1. amorphous In-Ga mixed oxide with a molar In-to-Ga ratio of 1:1, O atom (bonded to 2 In and 1 Ga; 3.41 Å from the defect) at an O vacancy (charge +2; the missing O was bonded to 1 In and 2 Ga; nearest metals In at 2.4 Å, Ga at 2.9 Å, In at 3.3 Å, Ga at 3.4 Å and Ga at 3.5 Å): HSE06 on r²SCAN geometries (remark: such values missed their lab check; a learned potential made the glass; includes a lasting rearrangement of the glass) quadrupole coupling C_Q of ¹⁷O 6.48 MHz
2. atomic S on the Al-terminated γ-TiAl(110) surface, indices of the four-atom cell, 1.5 S atoms/nm², most stable site: rev-vdW-DF2 largest displacement of a host atom 0.23 Å, strain energy of the host lattice 0.23 eV
3. H adatom on Rh(211) with 2.2 MeCp per nm² preadsorbed, surface cell area 1.78 nm²: rev-vdW-DF2 (remark: this method missed its lab check on clean surfaces; the clean surface's cell may differ in width) change in adsorption energy from the clean surface (positive if weaker) 0.07 eV
4. 4H-CSi, defect pair of N substituting for C and N substituting for C, lowest-energy configuration for each charge state: DFT-HSE06 (remark: the pair may not be bound; a charge isn't stable at this strain; not checked against measurements) transition level above the valence band top at a hydrostatic volume change of +1.5% (+2/+1) 2.782 eV, transition level above the valence band top at +2% biaxial strain in the (001) plane (+2/+1) 2.597 eV, transition level above the valence band top at +1% strain under uniaxial stress along [100] in the most favourable orientation (+2/+1) 2.708 eV